Simulation summary

At the DFT-r2SCAN level, ZrSnSb (zirconium tin antimonide) (space group P4/nmm) shows a real dielectric function ε<sub>1</sub>(633 nm) of 13 and a dielectric loss factor ε″ at 633 nm wavelength of 17.